Simulation summary

Compound; Space group; Theory; Result
Ta3TiO6; R-3; HSE06 with spin-orbit coupling; calculated band gap 1.26 eV
MoV(011); Imma; r²SCAN; work function 3.84 eV
AlSi3N5; P2_1/m; r²SCAN; energy above competing phases 58 meV/atom
RuY2O6; C2/c; r2SCAN+rVV10; calculated band gap 0.94 eV
TaLa2LiO6; P2_1/c; evGW0 from r2SCAN; least direct gap by evGW0 7.14 eV
SnAlMn; Cmcm; r²SCAN; formation energy -0.03 eV per atom
MgCu2Ag; Fm-3m; r²SCAN; volume 14.5 Å³ per atom
CuTlO2; R-3m; r²SCAN; "shear modulus 21 GPa; Young's modulus 60 GPa"
Os4NiTaSc2B2; P4/mbm; r²SCAN; volume 13.4 Å³ per atom
Ga3SbAs2; I-4m2; r2SCAN+rVV10; formation energy -0.33 eV per atom
Mo2O5; P2_1/c; r2SCAN+rVV10; calculated band gap 0.00 eV
RuScAu2O6; Amm2; r²SCAN; formation energy -1.34 eV per atom